Q: What does GGA-PBEsol give for GaZnAu₄Ce in I-4m2, No. 119?
A: The longitudinal acoustic velocity (polycrystalline average) is 3.473 km s⁻¹, the aggregate shear-wave velocity V$_{S}$ is 1.515 km s⁻¹ and the Debye temperature Θ$_{D}$ from the average sound velocity is 193.2 K.

Task: estimate the HSE result for the (001) surface of KAuS3 in C2/c (6.9 Å film).
Answer: calculated energy band gap 2.97 eV

Task: estimate the GGA-PBEsol result for the $\mathrm{Hg_{Tl}}$ defect (site 1 of 2) in RbTl$_{2}$InBr$_{4}$ in No. 10 (1/8 substitution).
Answer: ΔE$_{sub}$ 1.45 eV

Task: estimate the HSE06+D3(BJ) result for a 2D form of Zr$_{3}$VS$_{8}$ in No. 166 (2L).
Answer: maximum local spin moment 1.050 μ_B

Task: estimate the r2SCAN+SOC result for La$_{2}$AsSe in No. 141.
Answer: ΔE$_{f}$ -2.11 eV/atom

Task: estimate the HSEsol result for dibarium germanate in No. 139.
Answer: calculated energy band gap 4.12 eV

Task: estimate the rMS-RPBEl result for the (100) surface of CrIr in Pmma (12.5 Å film).
Answer: electron work function 4.80 eV

Task: estimate the GGA-PBEsol result for Ti3Pt5Ag4 in Cm.
Answer: density 13.64 g/cm3, average nearest-neighbour interatomic distance 2.609 Å, lattice parameter along the a axis 8.021 Å, lattice constant b 7.817 Å, c 6.378 Å and lattice angle β of the conventional cell 109.3 deg

Task: estimate the r²SCAN result for the $\mathrm{V_{Ir}}^{0}$ defect in Sc$_{5}$Ir$_{3}$ in No. 193 (32-atom supercell, Sc-rich conditions).
Answer: E$_{form}$ 0.05 eV

Q: What does SCAN give for the $\mathrm{V_{Ga}}^{0}$ defect (next to 2 As and 2 Sb) in Ga$_{4}$PAs$_{2}$Sb in No. 115 (supercell size: 32 atoms)?
A: The calculated energy gap between occupied and unoccupied states is 0.000 eV.

Q: What does LDA give for the (101) facet of YIn$_{6}$ in No. 125 (t$_{film}$ = 7.7 Å)?
A: The density of states within about 0.2 eV of the Fermi energy is 0.542 states/eV per atom.

Task: estimate the GGA-PBEsol result for the (001) facet of ZrRh$_{8}$Sb$_{2}$ in No. 71 (t$_{film}$ = 12.1 Å).
Answer: density of states within about 0.2 eV of the Fermi energy 1.062 states/eV per atom

Task: estimate the rSCAN result for Rb₃KCl₈F₄ in I4/mmm, tetragonal (remark: doubtful: it includes the strain energy of another functional's geometry).
Answer: energy of mixing ΔE$_{mix}$ (reference states: RbCl$_{2}$F and KCl$_{2}$F, both in space group P4/mmm) 0.902 meV per atom

Task: estimate the vdW-DF-cx result for the $\mathrm{Ir_{Cu}}$ defect (site 1 of 2) in Cu$_{3}$Nb$_{2}$O$_{8}$ in No. 2 (1/6 substitution) (remark: not the ground state; doubtful: the moment doesn't fit the electron count, so bands are partly filled on this k-mesh).
Answer: total magnetic moment per cell 2.905 μ_B and maximum local spin moment 0.388 μ_B

Task: estimate the MACE-MPA-0 (machine-learned potential) result for the $\mathrm{Ni_{Co}}$ defect (site 1 of 5) in Fe$_{3}$Co$_{5}$ in No. 99 (1/20 substitution).
Answer: ΔE$_{sub}$ 0.17 eV

Q: What does LDA give for A15 Nb3Ge in Pm-3n?
A: The density of states within about 0.4 eV of the Fermi energy is 1.093 states/eV per atom.